First-principles data

Task: estimate the binary-encounter-Bethe (BEB) theory on Hartree-Fock orbitals with an ωB97M-V threshold result for gaseous BPhCl2 (name: dichloro(phenyl)borane) (remark: not checked against measurements).
Answer: 70 eV total electron ionisation (EI) cross-section 19.5 Å², 100 eV total electron ionisation (EI) cross-section 18.9 Å², 200 eV total electron ionisation (EI) cross-section 14.9 Å², 500 eV total electron ionisation (EI) cross-section 8.70 Å² and 1000 eV total electron ionisation (EI) cross-section 5.26 Å²

Q: What does B3LYP-D4/C-PCM give for the first transition state in the aqueous cleavage of the Si-Si bond of SiH2(OH)-SiH3 (a cluster model of silicon) by water (helped by NH3) (3 further explicit waters, etchant at 1 mol/L, associative path; at this point: Si-O forms and H transfer)?
A: The Si–Si distance to the leaving group is 2.365 Å, the imaginary frequency (absolute value) is 831 cm^-1, the interatomic distance r(Si-O) for the developing bond is 1.933 Å and the angle between the forming bond and the leaving-group bond is 88 deg.